According to r²SCAN on HSE06 geometries, the oxygen–lithium complex (O<sub>N</sub>–Li<sub>Al</sub>) in w-AlN (charge +1, spin 1, about Cs symmetry, nucleus: Al with 4 N at 1.87 to 1.89 Å, 1.89 Å from the atom with the most spin, mean of 2 alike, the higher in isotropic coupling's size of 2 such) (remark: the isotropic part lacks core polarization) has an isotropic component of the aluminum-27 hyperfine interaction of -13.0 MHz and a b(²⁷Al) = (A<sub>∥</sub> − A<sub>iso</sub>)/2 of 0.33 MHz.
According to PBEsol on HSE06 geometries, a tungsten interstitial in alpha-Al<sub>2</sub>O<sub>3</sub> (R-3c) (charge +2, spin 1, about S6 symmetry, nucleus: Al with 6 O at 1.81 to 2.00 Å, 2.89 Å from the atom with the most spin, mean of 6 alike) (remark: the isotropic part lacks core polarization) has an isotropic component of the aluminum-27 hyperfine interaction of 7.33 MHz and a b(²⁷Al) = (A<sub>∥</sub> − A<sub>iso</sub>)/2 of 0.72 MHz.